First-principles data

Crystal, Case, Functional, Wiberg bond index (WBI) for Ga–O(carboxyl), Wiberg bond order between gallium and the ligand's amine nitrogen, Smallest Wiberg bond order among the Ga–OH2 bonds, Maximum Ga–OH₂ Wiberg bond index
aqueous [Ga(C3H6NO2)(H2O)4]²⁺, "octahedral, singlet, ligand bound by 1 amine N and 1 carboxyl O; ligand, in any protonation state: L-alaninate", ωB97M-V/SMD//B3LYP-D4 with no outer waters, 0.48, 0.45, 0.37, 0.40